Relaxed structures from a DFT study of Zn on In's site in In2O3 (Ia-3)

They can include metastable forms and reference structures, such as a clean host or a free molecule. Learned potentials proposed many of the starting structures, and made any amorphous part.

A periodic cell (In63O96Zn, charge -1), relaxed in HSE06:
160
Lattice="0 -10.157 -10.157 0 -10.157 10.157 -10.157 0 10.157" pbc="T T T"
In -2.162 -10.167 -7.657
In -0.007 -7.633 -7.294
O -0.961 -11.579 -6.413
O -1.422 -8.815 -6.039
In -2.534 -12.345 -5.087
In -0.003 -10.154 -5.08
In 0 -5.079 -5.079
O -1.422 -13.892 -4.108
O -3.662 -8.812 -4.104
O -4.108 -11.579 -3.735
O -1.344 -11.126 -3.652
O -0.971 -6.499 -3.732
In -0.002 -12.695 -2.887
In -2.188 -15.244 -2.534
In -2.887 -10.159 -2.539
In -2.195 -5.075 -2.538
In -0.01 -17.813 -2.162
In -5.086 -12.691 -2.188
In -0.001 -7.616 -2.193
O -3.734 -14.265 -1.422
O -6.413 -11.118 -1.423
O -1.344 -9.189 -1.42
O -0.969 -13.809 -1.344
O -4.107 -8.737 -1.343
O -0.974 -3.669 -1.347
O -1.422 -16.57 -0.962
O -3.652 -11.501 -0.97
O -1.421 -6.428 -0.97
In -2.538 -13.044 -0.002
In -7.656 -12.319 -0.011
In -5.08 -10.16 0.003
In 0 -10.157 0
In -2.54 -7.964 0.001
In -5.078 -5.078 0
In -0.003 -5.077 0.003
In -2.523 -2.864 0.007
Zn 0 0 0
O -3.653 -16.589 0.965
O -1.42 -11.501 0.968
O -6.488 -8.81 0.974
O -3.658 -6.425 0.971
O -1.413 -1.347 0.966
O -0.966 -18.901 1.347
O -4.104 -13.819 1.345
O -6.039 -11.579 1.341
O -0.968 -8.737 1.344
O -4.109 -3.659 1.345
O -1.343 -14.264 1.42
O -8.81 -11.123 1.413
O -3.728 -9.188 1.421
O -6.424 -6.051 1.416
O -1.341 -4.118 1.422
In -5.082 -7.619 2.195
In -2.883 -15.243 2.534
In -7.294 -10.164 2.523
In -2.192 -10.158 2.54
In -2.881 -5.077 2.537
In -5.08 -12.694 2.881
In -5.07 -2.534 2.883
O -4.11 -16.658 3.734
O -1.345 -16.205 3.658
O -6.422 -14.267 3.656
O -9.191 -13.81 3.725
O -0.97 -11.578 3.728
O -3.732 -11.128 3.658
O -8.81 -9.183 3.669
O -6.051 -8.74 3.732
O -4.107 -6.499 3.734
O -1.345 -6.053 3.662
O -6.422 -4.107 3.658
O -3.725 -0.965 3.653
O -3.658 -13.892 4.107
O -6.498 -11.502 4.109
O -1.42 -8.814 4.106
O -8.74 -6.424 4.106
O -3.656 -3.735 4.11
In -2.537 -17.433 5.076
In -5.079 -15.236 5.078
In -7.623 -13.04 5.07
In -2.538 -12.352 5.082
In -5.078 -10.157 5.078
In -7.619 -7.962 5.075
In -2.534 -7.274 5.086
In -5.078 -5.078 5.079
In 0 -5.078 5.078
In -7.62 -2.881 5.08
In -5.078 0 5.078
O -6.501 -16.579 6.047
O -3.658 -8.812 6.048
O -6.499 -6.422 6.05
O -1.416 -13.89 6.051
O -8.737 -11.5 6.05
O -6.05 -13.815 6.422
O -4.106 -11.574 6.424
O -9.187 -8.735 6.428
O -0.965 -6.504 6.431
O -6.047 -3.656 6.422
O -6.432 -19.349 6.503
O -3.735 -16.207 6.499
O -8.812 -14.261 6.495
O -1.346 -11.131 6.487
O -6.425 -9.186 6.498
O -3.735 -6.047 6.5
O -8.812 -4.109 6.498
In -5.086 -17.78 7.273
In -5.076 -7.62 7.276
In -7.276 -15.237 7.619
In -7.964 -10.156 7.616
In -2.863 -10.15 7.633
In -7.273 -5.071 7.623
In -5.075 -12.695 7.962
O -8.815 -16.196 8.734
O -3.732 -14.263 8.74
O -6.428 -11.126 8.735
O -1.347 -9.191 8.744
O -8.814 -6.05 8.737
O -6.048 -16.655 8.812
O -9.189 -11.577 8.812
O -4.118 -8.735 8.815
O -6.053 -6.495 8.812
O -9.191 -1.413 8.81
O -8.744 -18.967 9.191
O -6.498 -13.889 9.185
O -3.669 -11.503 9.183
O -8.737 -8.813 9.189
O -6.503 -3.725 9.191
In -7.633 -17.45 10.15
In -10.154 -15.237 10.153
In -7.616 -12.35 10.156
In -5.077 -10.154 10.153
In -2.501 -7.995 10.167
In -7.618 -7.27 10.159
In -5.078 -5.079 10.157
O -8.735 -13.886 11.126
O -6.505 -8.813 11.126
O -8.734 -3.744 11.118
O -9.183 -16.645 11.503
O -6.05 -11.577 11.499
O -9.188 -6.505 11.501
O -8.812 -11.125 11.576
O -3.744 -9.196 11.579
O -6.422 -6.049 11.579
In -10.156 -12.698 12.349
In -5.07 -7.623 12.345
In -10.146 -2.501 12.319
In -7.962 -15.239 12.695
In -7.27 -10.155 12.695
In -7.969 -5.07 12.691
In -10.155 -7.619 13.044
O -8.812 -9.188 13.809
O -9.185 -13.815 13.889
O -6.049 -8.735 13.891
O -6.495 -11.502 14.261
O -8.735 -6.422 14.264
In -10.154 -10.16 15.237
In -7.623 -7.969 15.243
O -8.735 -11.499 16.196
O -9.195 -8.735 16.57
In -10.15 -12.681 17.45
In -7.995 -10.147 17.813

A periodic cell (In63O96Zn, net moment 1 μB), relaxed in HSE06:
160
Lattice="0 -10.157 -10.157 0 -10.157 10.157 -10.157 0 10.157" pbc="T T T"
In -2.2 -10.156 -7.624
In -0.003 -7.623 -7.27
O -0.973 -11.579 -6.447
O -1.424 -8.809 -6.061
In -2.516 -12.349 -5.058
In -0.014 -10.178 -5.07
In 0 -5.08 -5.07
O -1.399 -13.883 -4.075
O -3.664 -8.808 -4.112
O -4.12 -11.579 -3.733
O -1.359 -11.113 -3.685
O -0.972 -6.503 -3.735
Zn 0 -12.696 -2.979
In -2.176 -15.209 -2.587
In -2.87 -10.165 -2.553
In -2.195 -5.082 -2.54
In -5.068 -12.689 -2.193
In -0.008 -7.637 -2.2
O -3.659 -14.246 -1.413
O -6.426 -11.128 -1.418
O -1.346 -9.191 -1.41
O -0.84 -13.652 -1.307
O -4.104 -8.737 -1.347
O -0.967 -3.664 -1.345
O -1.419 -16.497 -0.987
O -3.661 -11.492 -0.965
O -1.417 -6.429 -0.974
In -0.002 -20.303 -0.005
In -5.062 -15.235 0
In -2.535 -13.006 0.02
In -7.613 -12.35 -0.003
In -5.081 -10.151 0
In -0.033 -10.176 0.011
In -2.544 -7.963 0.002
In -5.076 -5.084 0
In -2.544 -2.885 -0.003
O -1.427 -1.337 0.948
O -3.648 -16.574 0.966
O -1.436 -11.489 1.012
O -6.502 -8.815 0.972
O -3.655 -6.421 0.972
O -0.977 -18.881 1.332
O -4.106 -13.811 1.346
O -6.05 -11.578 1.348
O -4.107 -3.658 1.348
O -1.339 -14.257 1.41
O -8.815 -11.127 1.411
O -3.738 -9.184 1.426
O -0.975 -8.732 1.351
O -6.419 -6.052 1.426
O -1.342 -4.109 1.411
In 0 -12.696 2.217
In -5.079 -7.618 2.198
In 0 -2.539 2.179
In -2.879 -15.229 2.541
In -7.28 -10.162 2.543
In -2.878 -5.074 2.543
In -2.204 -10.144 2.56
In -5.089 -12.699 2.892
In -5.068 -2.536 2.892
O -4.106 -16.652 3.727
O -1.341 -16.198 3.657
O -6.424 -14.266 3.66
O -9.185 -13.813 3.71
O -3.741 -11.127 3.667
O -8.819 -9.194 3.662
O -6.052 -8.738 3.735
O -4.105 -6.498 3.735
O -1.338 -6.041 3.661
O -6.417 -4.108 3.667
O -3.733 -0.969 3.66
O -0.972 -11.577 3.752
O -3.655 -13.888 4.109
O -6.511 -11.505 4.117
O -1.419 -8.81 4.115
O -8.738 -6.425 4.115
O -3.646 -3.73 4.117
In -2.541 -17.431 5.073
In -10.143 -15.214 5.087
In -5.081 -15.235 5.078
In -7.641 -13.043 5.099
In -2.544 -12.35 5.089
In -5.085 -10.16 5.079
In 0 -10.155 5.087
In -7.621 -7.967 5.076
In -2.536 -7.268 5.076
In -5.072 -5.075 5.079
In -7.613 -2.885 5.089
In -5.076 -0.001 5.078
O -6.493 -16.585 6.045
O -3.661 -8.808 6.046
O -6.496 -6.427 6.046
O -1.419 -13.889 6.053
O -8.757 -11.509 6.082
O -6.037 -13.814 6.424
O -4.114 -11.572 6.432
O -9.19 -8.732 6.415
O -0.967 -6.503 6.415
O -6.043 -3.664 6.432
O -6.425 -19.346 6.496
O -3.732 -16.204 6.496
O -8.798 -14.28 6.471
O -1.348 -11.122 6.515
O -6.424 -9.193 6.5
O -3.732 -6.043 6.5
O -8.808 -4.114 6.515
In -5.079 -17.775 7.272
In 0 -12.696 7.277
In -5.078 -7.618 7.266
In -7.287 -15.227 7.604
In -7.981 -10.183 7.57
In -2.891 -10.148 7.62
In -7.265 -5.087 7.62
In -10.149 -17.755 7.957
In -5.089 -12.703 7.964
O -8.811 -16.201 8.746
O -3.731 -14.264 8.739
O -6.498 -11.146 8.744
O -1.353 -9.144 8.732
O -8.804 -6.091 8.732
O -6.053 -16.654 8.81
O -4.119 -8.737 8.813
O -6.038 -6.498 8.813
O -9.189 -1.414 8.812
O -9.316 -11.74 8.85
O -8.74 -18.963 9.183
O -6.496 -13.9 9.193
O -3.69 -11.5 9.186
O -8.738 -8.895 9.17
O -6.467 -3.735 9.186
In -2.538 -7.94 10.148
In -7.619 -7.295 10.148
In -7.614 -17.43 10.159
In -10.124 -15.216 10.168
In -7.622 -12.386 10.177
In -5.095 -10.157 10.157
In -10.155 -5.089 10.152
O -6.508 -8.818 11.123
O -8.73 -3.742 11.106
O -8.721 -13.903 11.169
O -9.183 -16.66 11.507
O -6.051 -11.581 11.502
O -9.18 -6.511 11.488
O -8.818 -11.136 11.567
O -3.74 -9.18 11.569
O -6.417 -6.055 11.568
In -5.078 -7.618 12.351
In -7.953 -15.248 12.717
In -7.278 -10.164 12.698
In -7.957 -5.079 12.69
In -10.154 -7.612 13.043
O -8.816 -9.194 13.814
O -9.185 -13.815 13.91
O -6.051 -8.74 13.884
O -6.502 -11.504 14.266
O -8.733 -6.426 14.253
In -7.616 -7.961 15.23
O -8.738 -11.504 16.21
O -9.185 -8.733 16.579
In -7.962 -10.154 17.774

A periodic cell (In63O96Zn, net moment 1 μB), relaxed in HSE06:
160
Lattice="0 -10.157 -10.157 0 -10.157 10.157 -10.157 0 10.157" pbc="T T T"
In -2.181 -10.143 -7.623
O -0.974 -11.568 -6.432
O -1.411 -8.82 -6.035
In -2.566 -12.247 -5.097
O -1.631 -14.01 -4.245
O -3.651 -8.814 -4.107
O -4.133 -11.556 -3.739
O -0.974 -6.492 -3.74
O -1.333 -11.231 -3.643
In -2.214 -15.295 -2.478
In -2.859 -10.176 -2.544
In -2.198 -5.077 -2.543
In -5.083 -12.692 -2.196
O -0.97 -13.815 -1.472
O -3.745 -14.272 -1.417
O -6.425 -11.125 -1.423
O -1.339 -9.187 -1.433
O -4.102 -8.741 -1.348
O -0.972 -3.657 -1.348
O -3.661 -11.505 -0.982
O -1.422 -6.422 -0.975
O -1.408 -16.595 -0.948
In -5.084 -15.227 0.007
In -2.516 -13.04 -0.045
In -7.618 -12.348 0
In -5.077 -10.155 -0.004
In -2.539 -7.965 -0.008
In -5.081 -5.079 0.001
In 0 -5.078 -0.005
In -2.539 -2.885 0
O -3.658 -16.579 0.966
O -1.419 -11.505 0.957
O -6.497 -8.811 0.971
O -3.653 -6.423 0.973
O -1.42 -1.346 0.969
O -0.963 -18.894 1.346
O -4.098 -13.807 1.339
O -6.049 -11.576 1.34
O -0.97 -8.742 1.336
O -1.338 -14.262 1.374
O -8.814 -11.129 1.421
O -3.733 -9.187 1.417
O -6.417 -6.047 1.425
O -1.344 -4.112 1.417
O -4.102 -3.662 1.365
In -5.074 -7.617 2.196
In -0.003 -2.542 2.194
In -2.88 -15.228 2.525
In -7.273 -10.156 2.542
In -2.196 -10.165 2.53
In -2.869 -5.083 2.545
In -5.084 -12.698 2.883
In -10.147 -7.621 2.886
In -5.082 -2.535 2.881
O -1.343 -16.201 3.645
O -3.752 -0.949 3.637
O -4.109 -16.652 3.731
O -6.437 -14.256 3.665
O -9.202 -13.825 3.734
O -0.973 -11.583 3.727
O -3.736 -11.128 3.657
O -8.813 -9.193 3.665
O -6.044 -8.732 3.736
O -4.096 -6.49 3.737
O -1.326 -6.049 3.676
O -6.403 -4.106 3.657
O -3.662 -13.894 4.106
O -6.503 -11.503 4.105
O -1.419 -8.815 4.101
O -8.733 -6.421 4.106
O -3.608 -3.732 4.147
In -5.093 -20.295 5.082
In -2.539 -17.428 5.073
In -10.094 -15.281 5.09
In -5.093 -15.231 5.076
In 0 -15.235 5.073
In -7.659 -13.021 5.099
In -2.543 -12.353 5.074
In -10.147 -10.192 5.113
In -5.084 -10.163 5.079
In -0.001 -10.162 5.072
In -7.622 -7.968 5.081
In -2.533 -7.28 5.082
In -5.07 -5.08 5.087
In -7.615 -2.885 5.076
O -1.419 -13.89 6.044
O -3.656 -8.819 6.048
O -6.497 -6.422 6.046
O -6.512 -16.571 6.053
O -8.722 -11.483 6.072
O -6.078 -13.81 6.425
O -4.11 -11.585 6.422
O -9.192 -8.729 6.424
O -0.966 -6.496 6.436
O -6.043 -3.658 6.421
O -6.426 -19.333 6.506
O -3.741 -16.2 6.495
O -8.892 -14.233 6.508
O -1.344 -11.128 6.494
O -6.423 -9.185 6.5
O -3.731 -6.064 6.508
O -8.809 -4.107 6.492
In -5.076 -17.766 7.28
In 0 -12.698 7.268
In -5.086 -7.628 7.275
Zn -10.046 -12.616 7.396
In -7.305 -15.213 7.609
In -7.967 -10.167 7.621
In -2.884 -10.162 7.617
In -7.271 -5.079 7.616
In -10.151 -17.789 7.968
In -5.085 -12.697 7.963
In -10.155 -7.613 7.958
O -8.812 -16.214 8.726
O -3.736 -14.265 8.742
O -6.406 -11.121 8.735
O -1.344 -9.192 8.739
O -8.813 -6.041 8.733
O -6.056 -16.648 8.812
O -9.167 -11.566 8.838
O -4.103 -8.736 8.813
O -6.048 -6.496 8.813
O -9.187 -1.423 8.809
O -8.733 -18.974 9.188
O -6.501 -13.891 9.189
O -3.653 -11.503 9.187
O -8.735 -8.801 9.186
O -6.502 -3.731 9.184
In -10.139 -15.207 10.115
In -7.619 -12.341 10.149
In -10.15 -10.162 10.146
In -7.615 -17.428 10.158
In -5.076 -10.156 10.156
In -2.539 -7.971 10.165
In -7.617 -7.271 10.154
In -10.154 -0.005 10.157
O -8.733 -13.888 11.118
O -6.494 -8.809 11.13
O -8.738 -3.732 11.125
O -9.185 -16.648 11.492
O -6.047 -11.576 11.5
O -9.187 -6.496 11.499
O -8.813 -11.126 11.593
O -3.731 -9.184 11.579
O -6.423 -6.045 11.577
In -10.154 -12.695 12.341
In -5.078 -7.613 12.35
In -7.961 -15.236 12.69
In -7.273 -10.156 12.694
In -7.96 -5.07 12.69
In -10.153 -7.627 13.03
O -8.812 -9.188 13.817
O -9.179 -13.816 13.882
O -6.052 -8.731 13.891
O -6.498 -11.499 14.266
O -8.715 -6.437 14.25
In -7.614 -7.967 15.239
O -8.735 -11.502 16.202
O -9.19 -8.74 16.577
In -7.964 -10.159 17.774

A periodic cell (In63O96Zn, charge -1), relaxed in HSE06:
160
Lattice="0 -10.157 -10.157 0 -10.157 10.157 -10.157 0 10.157" pbc="T T T"
In -2.193 -10.16 -7.611
O -0.973 -11.578 -6.44
O -1.417 -8.814 -6.048
In -0.005 -10.191 -5.051
In -0.001 -5.082 -5.08
In -2.509 -12.36 -5.049
O -1.422 -13.901 -4.114
O -3.664 -8.808 -4.11
O -4.125 -11.58 -3.734
O -1.355 -11.127 -3.663
O -0.97 -6.496 -3.732
Zn 0 -12.696 -2.847
In -2.164 -15.194 -2.553
In -2.867 -10.17 -2.549
In -2.194 -5.079 -2.541
In -0.004 -17.771 -2.193
In -5.076 -12.696 -2.193
O -3.741 -14.265 -1.427
O -0.96 -13.803 -1.354
O -6.426 -11.126 -1.42
O -1.347 -9.176 -1.417
O -4.106 -8.738 -1.347
O -0.969 -3.657 -1.348
O -1.421 -16.581 -0.973
O -3.658 -11.499 -0.969
O -1.419 -6.419 -0.97
In -5.074 -15.231 -0.002
In 0.001 -15.212 -0.026
In -2.514 -13.044 -0.028
In -7.617 -12.349 -0.001
In -5.075 -10.157 -0.002
In -0.001 -10.18 -0.026
In -2.535 -7.964 0
In -2.54 -2.886 -0.001
O -3.659 -16.581 0.971
O -1.425 -11.5 0.974
O -6.499 -8.813 0.97
O -3.657 -6.423 0.97
O -1.42 -1.346 0.962
O -0.971 -18.896 1.343
O -4.103 -13.811 1.34
O -6.049 -11.577 1.343
O -0.965 -8.74 1.343
O -4.108 -3.659 1.343
O -1.339 -14.264 1.427
O -8.811 -11.126 1.415
O -3.735 -9.185 1.422
O -6.422 -6.051 1.422
O -1.346 -4.11 1.415
In 0 -12.696 2.192
In -5.079 -7.618 2.196
In 0 -2.539 2.192
In -2.882 -15.23 2.536
In -7.275 -10.16 2.546
In -2.19 -10.156 2.536
In -2.882 -5.076 2.546
In -5.083 -12.699 2.885
In -10.154 -7.625 2.887
In -0.003 -7.61 2.887
In -5.074 -2.536 2.885
O -4.108 -16.653 3.732
O -1.345 -16.207 3.659
O -6.425 -14.263 3.664
O -9.184 -13.814 3.717
O -0.968 -11.577 3.737
O -3.733 -11.124 3.658
O -8.816 -9.192 3.661
O -6.05 -8.735 3.735
O -4.107 -6.5 3.735
O -1.341 -6.043 3.66
O -6.424 -4.111 3.658
O -3.732 -0.972 3.663
O -3.655 -13.89 4.107
O -6.495 -11.507 4.106
O -1.421 -8.811 4.11
O -8.736 -6.424 4.109
O -3.662 -3.729 4.107
In -2.538 -17.434 5.076
In -10.152 -15.201 5.106
In -5.082 -15.231 5.079
In -7.648 -13.033 5.108
In -2.54 -12.348 5.076
In -5.086 -10.159 5.082
In 0.001 -10.154 5.077
In -7.626 -7.973 5.087
In -2.531 -7.263 5.087
In -5.071 -5.076 5.082
In -7.617 -2.888 5.076
In -5.075 -0.004 5.079
O -6.492 -16.584 6.047
O -1.421 -13.889 6.046
O -8.734 -11.491 6.043
O -3.658 -8.812 6.047
O -6.499 -6.424 6.047
O -6.032 -13.813 6.424
O -4.104 -11.576 6.423
O -9.192 -8.726 6.422
O -0.965 -6.509 6.422
O -6.053 -3.66 6.423
O -6.426 -19.345 6.497
O -3.731 -16.204 6.496
O -8.802 -14.266 6.494
O -1.343 -11.125 6.498
O -6.427 -9.191 6.505
O -3.73 -6.045 6.504
O -8.814 -4.11 6.499
In -5.078 -17.775 7.273
In 0 -12.696 7.269
In -5.078 -7.618 7.27
In -7.29 -15.223 7.608
In -7.993 -10.199 7.604
In -2.886 -10.155 7.616
In -7.27 -5.08 7.617
In -5.081 -12.697 7.964
In -10.153 -7.621 7.964
O -8.81 -16.216 8.739
O -3.731 -14.266 8.738
O -6.415 -11.127 8.73
O -1.345 -9.19 8.735
O -8.812 -6.045 8.735
O -6.052 -16.654 8.81
O -9.197 -11.589 8.803
O -4.109 -8.737 8.813
O -6.048 -6.498 8.813
O -9.188 -1.421 8.808
O -8.738 -18.973 9.187
O -6.499 -13.893 9.188
O -3.656 -11.502 9.185
O -8.736 -8.811 9.184
O -6.501 -3.733 9.185
In -7.643 -12.348 10.129
In -7.622 -17.428 10.157
In -5.082 -15.236 10.155
In -5.083 -10.161 10.155
In -0.002 -10.158 10.156
In -2.537 -7.959 10.155
In -7.62 -7.276 10.155
In -10.155 -5.078 10.156
O -8.732 -13.892 11.132
O -6.498 -8.812 11.128
O -8.736 -3.733 11.119
O -9.192 -16.653 11.499
O -6.054 -11.581 11.497
O -9.186 -6.496 11.5
O -8.818 -11.129 11.584
O -3.733 -9.189 11.576
O -6.424 -6.047 11.576
In -5.078 -7.618 12.35
In -7.967 -15.237 12.693
In -7.276 -10.162 12.693
In -7.964 -5.076 12.703
O -8.812 -9.185 13.816
O -9.189 -13.815 13.894
O -6.049 -8.739 13.889
O -6.502 -11.502 14.264
O -8.74 -6.422 14.266
In -7.619 -7.959 15.233
O -8.736 -11.504 16.203
O -9.186 -8.74 16.582
In -7.964 -10.156 17.773
